- trigonal Al₃As₂Sb [P3m1], biaxial ε∥ = -4.5%, (0001) plane: LDA energy relative to the unstrained structure 49.12 meV/atom, avg. in-plane stress (+ = tension) -7.670 GPa